When substitutional titanium on the silicon site in beta-silicon nitride [P6$_3$/m, no. 176] (net spin 1 μB at charge -1 and 2 μB at charge -2) is calculated with HISS + one-dimensional multiphonon theory with HSE06 coupling (remark: other routes probably dominate; depends on where the coupling is taken; such values missed their lab check badly, and real capture can be far faster), the direct multiphonon capture cross-section at 300 K (electron capture at charge -1) is 3e-20 cm².
We ran DD-r2SCAN + one-dimensional multiphonon theory with HSE06 coupling on a vacancy of Hf in monoclinic HfO2 [P21/c] (net spin 0 μB at charge 0 and 1 μB at charge -1) (remark: a lower electronic state was found; the carrier changes its orbital on the way; one vibration describes it poorly; the host also self-traps holes; other routes probably dominate; such values missed their lab check badly, and real capture can be far faster) and found that its direct multiphonon capture cross-section at 300 K (hole capture at charge -1) is 1.1e-14 cm².
We ran r2SCAN + one-dimensional multiphonon theory with HSE06 coupling on interstitial oxygen in wurtzite gallium nitride [P6$_3$mc, no. 186] (net spin 1 μB at charge -1 and 0 μB at charge -2, in a metastable form at charge -2) (remark: one charge is never the lowest (negative U); depends on where the coupling is taken; such values missed their lab check badly, and real capture can be far faster) and found that its direct multiphonon capture cross-section at 300 K (electron capture at charge -1) is 4.5e-21 cm².
When substitutional copper on the indium site in bixbyite indium oxide (on the In site with 6 O neighbours at a mean 2.19 Å, net spin 2 μB at charge 0 and 1 μB at charge -1, in a metastable form at charge 0) is calculated with HSE06 + one-dimensional multiphonon theory (remark: the host also self-traps holes; other routes probably dominate; near or past the s-wave limit, so it only shows fast capture; such values missed their lab check badly, and real capture can be far faster), the direct multiphonon capture cross-section at 300 K (hole capture at charge -1) is 7.2e-15 cm², the direct multiphonon capture cross-section at 150 K (hole capture at charge -1) is 7e-15 cm², the direct multiphonon capture cross-section at 450 K (hole capture at charge -1) is 8.9e-15 cm², the direct multiphonon capture coefficient at 300 K (hole capture at charge -1) is 3.8e-08 cm³/s and the activation energy of the capture cross-section near 300 K (hole capture at charge -1) is 0.01 eV.
When interstitial sodium in α-quartz silica [P3$_2$21, no. 154] (net spin 0 μB at charge +1 and 1 μB at charge 0) is calculated with r2SCAN + one-dimensional multiphonon theory with HSE06 coupling (remark: one charge is never the lowest (negative U); one vibration describes it poorly; from an extrapolated curve; other routes probably dominate; such values missed their lab check badly, and real capture can be far faster), the direct multiphonon capture cross-section at 300 K (electron capture at charge +1) is 3.1e-24 cm².
We ran r2SCAN + one-dimensional multiphonon theory with HSE06 coupling on a defect pair of substitutional silicon on the gallium site and an arsenic vacancy defect in zinc-blende gallium arsenide [F$\bar{4}$3m, no. 216] (net spin 1 μB at charge +1 and 0 μB at charge 0) (remark: one charge is never the lowest (negative U); near or past the s-wave limit, so it only shows fast capture; such values missed their lab check badly, and real capture can be far faster) and found that its direct multiphonon capture cross-section at 300 K (hole capture at charge 0) is 3.7e-14 cm².
When interstitial Ru in α-Al2O3 [R-3c] (net spin 1 μB at charge -1 and 0 μB at charge -2) is calculated with DD-r2SCAN + one-dimensional multiphonon theory with HSE06 coupling (remark: one charge is never the lowest (negative U); such values missed their lab check badly, and real capture can be far faster), the direct multiphonon capture cross-section at 300 K (electron capture at charge -1) is 6.6e-17 cm².
We ran HSE06 + one-dimensional multiphonon theory on interstitial B in 4H-SiC [P63mc] (net spin 1 μB at charge 0 and 0 μB at charge -1) (remark: one charge is never the lowest (negative U); such values missed their lab check badly, and real capture can be far faster) and found that its direct multiphonon capture cross-section at 300 K (electron capture at charge 0) is 9.8e-15 cm², its direct multiphonon capture cross-section at 150 K (electron capture at charge 0) is 1.6e-14 cm², its direct multiphonon capture cross-section at 450 K (electron capture at charge 0) is 6.9e-15 cm², its direct multiphonon capture coefficient at 300 K (electron capture at charge 0) is 1.9e-07 cm³/s and its activation energy of the capture cross-section near 300 K (electron capture at charge 0) is -0.02 eV.